formula, symmetry, system, observed, theory, result
CdZn3O4 (cadmium zinc oxide), No. 8, "(001) biaxial strain, ε = +2.25%", -, DFT-PBE, lattice constant a 11.13 Å; lattice constant b 6.903 Å; lattice constant c 7.962 Å; density 5.635 g/cm³; mean distance to the nearest neighbour 2.041 Å; shortest distance from Zn to its first shell of neighbours 1.996 Å
GeC3O8, C2, -, -, DFT (r2SCAN), lattice constant a 5.919 Å; lattice constant b 5.906 Å; lattice constant c 6.081 Å; density 3.697 g/cm³; mean distance to the nearest neighbour 1.405 Å; β of the conventional cell 90.09 °
Al2Ga3As4Sb, No. 160, -, -, DFT-PBEsol, lattice constant a 4.078 Å; lattice constant c 50.03 Å; density 4.732 g/cm³; mean distance to the nearest neighbour 2.473 Å; shortest distance from Ga to its first shell of neighbours 2.455 Å; longest distance from Ga to its first shell of neighbours 2.638 Å
Pb2ZrTiO6 (lead zirconium titanium oxide), No. 99, -, -, DFT-PBE, lattice constant a 4.002 Å; lattice constant c 8.910 Å; density 7.557 g/cm³; mean distance to the nearest neighbour 2.068 Å
Mg3CdO4 (magnesium cadmium oxide), No. 8, P = 6 GPa, -, DFT-PBEsol, lattice constant a 10.58 Å; lattice constant b 3.518 Å; lattice constant c 10.63 Å; density 4.415 g/cm³; mean distance to the nearest neighbour 2.027 Å; shortest distance from Cd to its first shell of neighbours 2.116 Å
SnGe3Se4, No. 65, -, -, DFT-PBE, lattice constant a 8.168 Å; lattice constant b 11.53 Å; lattice constant c 4.072 Å; density 5.650 g/cm³; mean distance to the nearest neighbour 2.849 Å
ReAsF, No. 187, P = 1 GPa, -, PBE+D3(BJ), lattice constant a 2.818 Å; lattice constant c 12.63 Å; density 10.71 g/cm³; mean distance to the nearest neighbour 2.481 Å; shortest distance from F to its first shell of neighbours 2.376 Å; longest distance from F to its first shell of neighbours 2.376 Å
Hf2ZrS6, C2/m, +1.5% biaxial strain in the (001) plane, -, PBE+D3(BJ), lattice constant a 19.04 Å; lattice constant b 3.666 Å; lattice constant c 5.707 Å; density 5.342 g/cm³; mean distance to the nearest neighbour 2.548 Å; shortest distance from S to its first shell of neighbours 2.545 Å
ScPb2TaO6 (scandium lead tantalum oxide), No. 38, -1% [001] uniaxial strain, -, DFT-PBEsol, lattice constant a 8.107 Å; lattice constant b 5.773 Å; lattice constant c 5.780 Å; density 9.040 g/cm³; mean distance to the nearest neighbour 2.041 Å; shortest distance from Ta to its first shell of neighbours 1.896 Å
Sn3Pb3Si2, P3m1, -1% uniaxial strain along [1-100], -, DFT-PBE, lattice constant a 4.560 Å; lattice constant c 15.23 Å; density 6.216 g/cm³; mean distance to the nearest neighbour 2.762 Å; shortest distance from Si to its first shell of neighbours 2.655 Å; longest distance from Si to its first shell of neighbours 2.780 Å
TaNbO5 (tantalum niobium oxide), No. 8, -, -, DFT-PBE, lattice constant a 13.01 Å; lattice constant b 3.859 Å; lattice constant c 3.962 Å; density 5.910 g/cm³; mean distance to the nearest neighbour 1.876 Å; β of the conventional cell 90.55 °
SnSi7C8, No. 156, "(0001) biaxial strain, ε = -1.6%", -, DFT (r2SCAN), lattice constant a 3.087 Å; lattice constant c 20.71 Å; density 3.996 g/cm³; mean distance to the nearest neighbour 1.889 Å; shortest distance from C to its first shell of neighbours 1.839 Å; longest distance from C to its first shell of neighbours 2.029 Å
wurtzite CuCl, -, "(0001) biaxial strain, ε = +0.5%", "unstrained CuCl (P63mc): a = 3.91, c = 6.42 Å (high-temperature form, above 412 C); unstrained CuCl (nantokite, F-43m): density 4.136 g/cm³ (298 K)", DFT-PBE, lattice constant a 3.850 Å; lattice constant c 6.308 Å; density 4.061 g/cm³; mean distance to the nearest neighbour 2.349 Å; shortest distance from Cu to its first shell of neighbours 2.349 Å; longest distance from Cu to its first shell of neighbours 2.364 Å
AgCuIn2, Pmm2, -, -, DFT (r2SCAN), lattice constant a 3.163 Å; lattice constant b 4.309 Å; lattice constant c 5.671 Å; density 8.617 g/cm³; mean distance to the nearest neighbour 2.823 Å; shortest distance from In to its first shell of neighbours 2.765 Å
YScO3 (yttrium scandium oxide), No. 167, -, "YScO3 (perovskite, Pnma): density 4.931 g/cm³ (from unit-cell volume)", DFT (r2SCAN), lattice constant a 5.647 Å; lattice constant c 13.61 Å; density 4.822 g/cm³; mean distance to the nearest neighbour 2.106 Å; shortest distance from O to its first shell of neighbours 2.086 Å; longest distance from O to its first shell of neighbours 2.184 Å
AlGa2AsSb2, No. 119, -, -, DFT-PBEsol, lattice constant a 5.329 Å; lattice constant c 9.000 Å; density 6.301 g/cm³; mean distance to the nearest neighbour 2.743 Å